amorphous In-Ga-O with In:Ga = 1:5, Ga atom (bonded to 4 O; 3.06 Å from the defect) at an O vacancy holding one H (charge -1; as H on metal; the missing O was bonded to 1 In and 2 Ga; nearest metals Ga at 1.7 Å, In at 1.8 Å, Ga at 2.2 Å, Ga at 3.2 Å and Ga at 3.3 Å) by LAK on r²SCAN geometries (remark: such values missed their lab check; a learned potential made the glass; metals trap two of the electrons, and in HSE06 such forms are almost never as stable as charge +1) -> quadrupole coupling C_Q of ⁷¹Ga -8.3 MHz
RhF6(ads) on (Al,Rh)-terminated RhAl(110) (Rh precoverage = 15.8 atoms/nm²), 1.01 nm² surface supercell by optB88-vdW//rev-vdW-DF2 (remark: the same calculation in rev-vdW-DF2 missed its lab check on clean surfaces; the surface itself rearranges; the program warned about an electronic state; an adsorbed state may be short-lived; it may split as it lands; the clean surface was searched harder than the layer) -> change in adsorption energy from the clean surface (positive if weaker) 1.27 eV
Si(100)-(2×1) with the dangling bond of every dimer atom saturated by one F, surface Si atom (bonded to F and 2 Si, and to C of the adsorbate; 1.4 Å below the adsorbate-free surface's top heavy atom) beside reacted CO2 (inserted into a surface Si-Si bond), areal coverage of 0.85 per square nanometer by PBEsol ΔSCF on r²SCAN+rVV10 geometries (remark: other products may be lower) -> core-level Si 2p3/2 binding energy (from the vacuum level of the adsorbate-free surface, calibrated to one measured line) 106.91 eV, core-level Si 2p3/2 binding-energy shift (relative to the substrate's own line) 1.27 eV
clean GaAs(110), reaction InMe3 → InMe2* + Me* (dissociative adsorption), surface cell area 1.35 nm² by RPBE//r²SCAN+rVV10 (remark: not checked against measurements) -> adsorption energy before reaction (negative if bound) 0.17 eV, reaction energy (from the separated reactants to the product) -0.37 eV
β-Si3N4(0001) functionalized with NH2 at 6.0/nm² and NH at 6.0/nm², band of the N-C stretch of CH3 bonded to N (mixed with the C-C stretch of CH3 bonded to C; the lower in wavenumber of 2 such; one mode per cell) at the reacting site before the step N-Hf(NH2)(NEtMe)2* + NH3 → N-Hf(NH2)2(NEtMe)* + HNEtMe (earlier: Hf(NEtMe)4 binds at N-H and loses NEtMe as HNEtMe, then NH3 replaces the grafted group's NEtMe with NH2, releasing HNEtMe), 1.5 nm² supercell by r²SCAN+rVV10 (remark: such values missed their lab check in r2SCAN+rVV10) -> harmonic wavenumber 1002 cm-1
interstitial O in amorphous In-Ga-Zn oxide (In:Ga:Zn = 1:3:2), mean over sites by HISS (remark: a learned potential made the glass; not checked against measurements; it may sooner change its charge at most sites; a lower hop is often missed) -> lowest single-hop barrier (charge 0, the O-O bond passes to another pair of O) 1.79 eV
regular Al-O bond near the interface of Al2SiO5 on GaN(0001), 1.4 Å into the amorphous Al2SiO5 from interface 1, the Ga face, (0001), of GaN against Al2SiO5, total charge 0, reaction: Al-O + H2 → Al-H + H-O by r²SCAN+rVV10 (remark: one path at one site in one model; the bonds that change differ from those named; not checked against measurements) -> energy of the initial state relative to the neutral site alone and H2 in the gas 0.48 eV, energy of the transition state relative to the neutral site alone and H2 in the gas 3.08 eV, energy of the final state relative to the neutral site alone and H2 in the gas 2.52 eV
rutile GeO2 (P42/mnm) doped with Sb on 4.17% of the Ge sites (1.5×10²¹ cm⁻³), neutral dopants arranged periodically, cell fixed to the undoped r2SCAN cell by DFT-r2SCAN (remark: not checked against measurements) -> change from spin-orbit coupling in the Fermi level's depth in the band (undoped host with as many electrons in rigid bands) 0.000 eV
amorphous In-Zn-O with In:Zn = 2:1, O atom (bonded to 2 In and 2 Zn; 3.30 Å from the defect) at interstitial H (charge +1; as a hydroxyl; nearest metals In at 2.5 Å, In at 2.6 Å, Zn at 2.7 Å, In at 2.8 Å and Zn at 2.9 Å) by DFT-r2SCAN (remark: such values missed their lab check; a learned potential made the glass; the sign means little, as η is near 1) -> quadrupole coupling C_Q of ¹⁷O -3.59 MHz, field-gradient asymmetry η 0.99
Ti(C6H6)2(g) + 2 SiH3Cl(g) → TiSi2(s) + 2 C6H6(g) + 2 H2(g) + 2 HCl(g) by r²SCAN+rVV10//rev-vdW-DF2 (remark: this method missed its lab check, putting depositions too far uphill) -> electronic reaction energy -0.23 eV, reaction free energy with each gas at 1 bar (200 °C) -1.93 eV, reaction free energy with each gas at 1 bar (300 °C) -2.26 eV, reaction free energy with each gas at 1 bar (400 °C) -2.60 eV
In-Ga-Zn oxide (amorphous, 2:1:1 metal atomic ratio), O atom (neighbours In at 2.07 Å (which has 5 O), In at 2.23 Å (6 O), In at 2.27 Å (6 O), In at 2.39 Å (5 O); 2.26 Å from the defect) at an O vacancy (charge +2; the missing O was bonded to 3 In and 1 Ga; nearest metals In at 2.2 Å, In at 2.3 Å, Ga at 2.4 Å, In at 2.5 Å and In at 3.3 Å) by LAK on r²SCAN geometries (remark: such values missed their lab check; a learned potential made the glass) -> quadrupole coupling C_Q of ¹⁷O 2.33 MHz, field-gradient asymmetry η 0.76
an extra Ir atom in amorphous ZnSnO3, mean over cells' lowest sites by r²SCAN+rVV10 on r²SCAN geometries (remark: not checked against measurements; a learned potential made the glass; charge or spin leaves the guest in some cells; a charge between them is left out, as it didn't stay on the guest; inside a band) -> transition level above valence band (+3/-1) 1.36 eV